First-principles data

Calculations on NbNi2O5 (Pbcn, no. 60) with r2SCAN+U yield a density of 5.68 g/cm³ and an energy above competing phases of 21 meV/atom.

With r2SCAN+U, we obtain for InGaV2O6 (Pna21) a formation energy of -2.27 eV per atom.

With r2SCAN+U, we obtain for Mn2O5Si (C2/c, no. 15) a density of 4.02 g/cm³.

Calculations on AuBiO5S (P-1, no. 2) with r2SCAN+rVV10 yield a volume of 14.3 Å³ per atom.

Calculations on the (101) surface plane of Co4Rh (I4/m, no. 87) with DFT-r2SCAN yield a surface energy of 2.48 J/m².

With DFT-r2SCAN, we obtain for CuGeMn (F-43m, no. 216) a largest atomic moment of 3.92 μB, a magnetisation of 1.00 T, a size of the spin polarisation at Fermi level of 57 % and a lead of parallel spins over the best other order of 132 meV per magnetic atom.

Calculations on CoCuMgO3 (P21/m, no. 11) with r2SCAN+U yield a formation energy of -1.69 eV per atom.

With G0W0 with the Wannier-Mott model (from r2SCAN), we obtain for GeLiS4Sc (Cmcm, no. 63) (remark: with the binding by the Wannier-Mott model) an energy of the lowest direct exciton by G0W0 and the Bethe-Salpeter equation of 1.48 eV.

With DFT-r2SCAN, we obtain for Nb3O6Y (C2/m, no. 12) a density of 5.97 g/cm³, a cohesive energy of 6.86 eV/atom and a states at Fermi level of 0.177 per eV per atom.

Calculations on Ag3Ni2O6 (P63/mcm, no. 193) with DFT-r2SCAN yield a formation energy of -0.49 eV per atom.

Calculations on CrIrSi2 (Pna21, no. 33) with DFT-r2SCAN yield a volume of 13.7 Å³ per atom.

Calculations on Al2Be3C3 (R3m, no. 160) with DFT-r2SCAN yield a volume of 8.3 Å³ per atom.

With DFT-r2SCAN, we obtain for Fe2GeN4Zn (Pmn21, no. 31) a largest atomic moment of 3.40 μB, a magnetisation of 0.00 T and a lead of parallel spins over the best other order of -520 meV per magnetic atom.

Calculations on the (111) surface plane of Ta3W (P4/mmm, no. 123) with DFT-r2SCAN yield a surface energy of 2.89 J/m².

With DFT-r2SCAN, we obtain for CrFeHKO9V2 (P21/m, no. 11) a shear modulus of 35 GPa and a Young's modulus of 89 GPa.

Calculations on Bi2HgSe4 (R-3m, no. 166) with r2SCAN+D4 yield a formation energy of -0.35 eV per atom.